Simulation summary

r2SCAN+rVV10 predicts that monoclinic Ac4TeSeS4 [P21/m] has a calculated band gap E_g of 0.99 eV.

r²SCAN predicts that monoclinic LiCuAl2S4 [Pc] has a m*_DOS,e of 0.29 m_e, a density of states effective mass of holes m_dh of 7.71 m_e, a minimum interband spacing to the next-higher band over near-edge electron states of 0.52 eV, an electron effective mass in the lightest direction of 0.25 m_e, a maximum directional electron effective mass of 0.34 m_e and an energy separation between the CBM and the opposite-spin conduction band edge of 0.00 eV.

r2SCAN+rVV10 predicts that a (11-1) slab of monoclinic Cs8(SH)4(SeH)3F [Pm] has a surface energy σ of 0.27 J/m^2.

r²SCAN gives SnF2 [I4mm] a net spin moment of 0.00 μ_B/atom.

r²SCAN predicts that triclinic Zr15SbO7N17 [P1] has a heat of formation of -2.16 eV atom⁻¹.

r²SCAN gives orthorhombic BeAl2SiN4 [Pna21] a calculated density of 3.26 g cm⁻³, an energy above the lowest-energy combination of other phases of 20 meV atom⁻¹ and an atomization energy per atom of 5.85 eV atom⁻¹.

Slack's formula on r2SCAN's elastic constants gives monoclinic Ca8Gd15AuO32 [C2/m] a lattice thermal conductivity estimated with the Slack equation at 300 K of 1.1 W m⁻¹ K⁻¹.

HSE06 gives rhombohedral KYNb6Cl18 [R3] a calculated band gap E_g of 1.57 eV.